First-principles data

r2SCAN predicts that KCr<sub>7</sub>O<sub>12</sub> (R-3) (remark: the magnetic order is undecided) has a net moment of 0.9 μB per atom.

HSE06 predicts that Hf<sub>4</sub>O<sub>5</sub>N<sub>2</sub> (I4cm) has a theoretical least direct gap of 4.22 eV.

r²SCAN, of the electrons alone, at long wavelengths gives Cs3Sc(PO4)2 (P-3m1) a birefringence of 0.064 and a refractive index of 1.737.

r²SCAN+rVV10 predicts that DyTa<sub>3</sub>Se<sub>6</sub> (P6<sub>3</sub>22) has an energy of formation of -1.2 eV per atom.

r²SCAN+D4 with independent particles and HSE06's gap, where absorption reaches 1 per μm predicts that GaGeSe (R-3m) has a photon energy at which absorption reaches 1 per μm of 1.22 eV.

r²SCAN+rVV10 gives BiMgSeI3 (P3m1) a net moment of 0.0 μB per atom.

r²SCAN+DMFT at 600 K with a fixed double counting predicts that MnFeN<sub>2</sub> (P-4m2) (double counting: fixed, bands: r2scan, kelvin: 600) (remark: with mostly assumed scattering) has a paramagnet's electronic thermal conductivity at 600 K by DMFT of 12.8 W/(m K).

MPB, on r²SCAN with the gap of HSE06 predicts that TeO<sub>3</sub> (R-3c) has a shortest wavelength at which a waveguide's dispersion is anomalous of 778 nm.

r2SCAN predicts that a (331)-oriented surface of LiAuGa<sub>2</sub> (Fm-3m) has a work function of 3.7 eV.

HSE06 with independent particles, at 589 nm gives Be<sub>4</sub>Si<sub>11</sub>H<sub>21</sub> (P-1) (wavelength: 589) a refractive index at 589 nm, if that lies below the direct gap, on HSE06's bands of 2.03 and a birefringence at 589 nm, if that lies below the direct gap, on HSE06's bands of 0.506.

r²SCANh predicts that MnFe2TiO6 (R3) has a theoretical least direct gap of 1.69 eV, a density of 5.01 g/cm³ and an energy above competing phases of 35 meV/atom.

r²SCAN+rVV10 predicts that the (102) surface of InGaAl2Sb4 (I-4) has a surface energy of 0.7 J/m².